[r2SCAN+D3(BJ)-ATM+SOC] titanium zinc indium oxide Ti4ZnInO2 (space group P-6m2), biaxially strained by -2.4% in the (10-10) plane: average DOS within approximately ±0.2 eV of the Fermi level = 0.625 states/eV per atom, strain energy per atom = 13.36 meV atom⁻¹, average in-plane stress (σ_xx + σ_yy)/2 (tensile > 0) = -6.872 GPa